Simulation summary

[HSE] Nb(111) surface (No. 227), 15.4 Å film: WF = 4.14 eV; vs experiment: Nb (bcc, Im-3m): work function = 4.36 eV (single crystal, (111) face)
[HSE] Au7Ga2Zn2(010) surface (No. 44), 12.4 Å film: WF = 4.71 eV
[r²SCAN+rVV10] AgPdS4V2(11-20) surface (No. 164), 6.2 Å film: WF = 4.79 eV
[N12] Co3Ir4Ru(110) surface (No. 123), 3.7 Å film (remark: doubtful): WF = 4.84 eV
[MS0] ScHf2Zn9 (C2/m), (100) surface, 12.5 Å film: WF = 4.07 eV
[HSE] ordered Hf0.5Ti0.5Ni(100) surface (No. 11), 9.5 Å film: WF = 4.06 eV
[rev-vdW-DF2] ZrPdIn2, (001) film, about 10 Å thick (on the ordered crystal's own axes): WF = 4.25 eV
[vdW-DF-C09] SrCo4Ge6, (001) film, about 8 Å thick (on the ordered crystal's own axes), with Sn for the outermost Ge: WF = 4.46 eV
[vdW-DF-cx] CuIn3Ir2Mg3(10-10) surface (No. 189), 19.8 Å film: WF = 3.85 eV
[optPBE-vdW] Be2H3BO5 (P1), sheet, 2 layers (remark: doubtful): WF = 2.54 eV
[r²SCAN] AgAl2Mn(110) surface (No. 123), 3.9 Å film: WF = 4.30 eV
[HSE] AlMoRu2, (110)-oriented film, about 8 Å thick: WF = 4.83 eV
[r²SCAN] FeGaHfIr(110) surface (No. 216), 4.3 Å film: WF = 4.18 eV
[GGA-PBEsol] Sc6Se5(110) surface (No. 12), 10.8 Å film: WF = 3.00 eV
[HSE] ordered MoS0.5SeTe0.5, chlorine incorporated on the sulfur sublattice in a sheet, 1 in 6 (remark: doubtful): WF = 4.32 eV
[r²SCAN] Ir3W(111) surface (No. 221), 8.9 Å film: WF = 5.39 eV
[HSE12] RhPt3In (Cmcm), (001) surface, 3.9 Å film: WF = 4.98 eV
[HSE] AgAu4(110) surface (No. 12), 3.4 Å film (remark: doubtful): WF = 4.86 eV
[GGA-PBEsol] Hf4NiSi(101) surface (No. 124), 6.0 Å film: WF = 3.70 eV
[r²SCAN+D3(BJ)-ATM] Hf2NTi(100) surface (No. 71), 11.3 Å film: WF = 2.86 eV
[HSE] Ti4CuZn (P4/mmm), (110) surface, 6.2 Å film: WF = 4.15 eV
[HSE06+D3(BJ)] Hf2Se4TaTe2 (No. 12), ultrathin sheet, 2 layers (remark: doubtful): WF = 4.81 eV
[GGA-PBEsol] AgCuAl (I4mm), (100) surface, 4.7 Å film: WF = 4.28 eV
[r²SCAN] C2P2TiV3(11-20) surface (No. 156), 6.1 Å film: WF = 4.46 eV